DFT results

shorted metal-ferroelectric-metal structure of Pca2_1 Hf0.5Zr0.5O2(001) with N-terminated TiN(111) as top and bottom electrodes, 6 cation planes thick, ordered alloy, rock-salt TiN strained to fit the film, abrupt single-domain model, polarization counted from cubic fluorite, at the interface that the polarization points toward by r2SCAN+rVV10 (remark: not checked against measurements; an electrode reconstructed; the film reconstructed here) → number of contacts per unit area between film O and electrode Ti atoms 1.3 per nm², shortest contact distance between film O and electrode Ti atoms 2.02 Å, average contact length d_avg from oxygen in the film to titanium in the electrode 2.02 Å, number of contacts per unit area between film Hf and electrode N atoms 6.3 per nm², shortest contact distance between film Hf and electrode N atoms 2.24 Å, average contact length d_avg from hafnium in the film to nitrogen in the electrode 2.53 Å